First-principles data

According to rev-vdW-DF2, inward hopping of O atoms at the NiSi(111) surface with Ni/Si termination (axes b < a < c, the most weakly bound atom of an adsorbed layer of 5.2 O atoms/nm² (4 per cell), with the others left on the surface, from its most stable site up to 2.15 Å deep to that 2.15 to 4.3 Å deep) (remark: not checked against measurements; the layer reconstructs the surface, and other reconstructions may be lower; a lower route may have been missed) has an overall energy barrier without zero-point correction of 1.83 eV, a zero-point energy (ZPE) contribution to the activation barrier of -0.04 eV and a preexponential factor A at 300 °C of 1.3e+13 s⁻¹.
According to rev-vdW-DF2, dissociation of adsorbed SiH2I into SiH2* and I* on Si-terminated t-MoSi2(112) (tetragonal) has a d(Si–I) at the transition state for the bond being cleaved of 2.84 Å, a magnitude of the imaginary frequency at the transition state in the rigid-slab approximation of 26 cm-1, a q_Bader(ads) at the TS of -0.21 e and a zero-point energy correction to the forward activation energy of -0.02 eV.
At the scalar-relativistic CCSD(T) level, the fluorine–yttrium neutral-atom pair in isolation (lowest electronic state found, relative to the separate atoms) (remark: not checked against measurements) shows an E_int at R = 1.6 Å of -4.840 eV.
At the hybrid DFT (HSE06) level, a Si dangling bond (backed by three O) with P in place of the Si near the interface of nitrided SiO2 on Si(001) (5.9 Å into the amorphous SiO2 from interface 1) (remark: one site in one model) shows a total spin magnetisation in charge state 0 of 0.00 μ_B, a d_min of the P atom (bond to O, q = 0) of 1.629 Å and an IAO charge of the P atom, charge state 0 of 1.29 e.
At the r²SCAN+rVV10 level, the band of the antisymmetric Si-H stretch of SiH2 bonded to Ge and Si (one mode per cell) at the reacting site after the step Si2H6(g) → Si2H5* + H* (at neighbouring atoms of two dimers in one row (bare Si and bare Ge)) on bare silicon (001) surface with a 2×1 reconstruction (2.4 nm² cell) (remark: the product may have lower forms) shows a harmonic normal-mode frequency of 2210 cm-1, a Morse estimate of the anharmonic vibrational wave number of 2132 cm-1 and a harmonic freq. (deuterated, H → D) of 1597 cm-1.
According to RPBE on rescaled rev-vdW-DF2 geometries, substitutional Al on one Sc site 2.6 Å below the Sc-terminated ScSi(010) surface (axes c < a < b) (remark: the same calculation in rev-vdW-DF2 missed its lab check on pure metals) has a substitutional energy of Al at the Sc site (μ_Al and μ_Sc from the pure solids) of 2.39 eV.
According to optB88-vdW//rev-vdW-DF2, the reaction CpH* → (Cp)* + H* on Mo/N-terminated β-Mo2N(001) (remark: the same calculation in rev-vdW-DF2 missed its lab check) has a reaction barrier measured from the adsorbed reactant of 1.15 eV and a TS energy vs. gas-phase reactant of -1.46 eV.
At the DFT (PBEsol) level, a single Ru adatom on Au-substituted Cu(100) (Au in 1/4 of the top layer) (remark: not checked against measurements; the adatom is metastable, as it's lower once it enters or rearranges the surface; the added element's arrangement is assumed) shows an E_a for hopping along the fast-diffusion direction of 0.775 eV and an E_exch, barrier for swapping with a top-layer atom of 0.378 eV.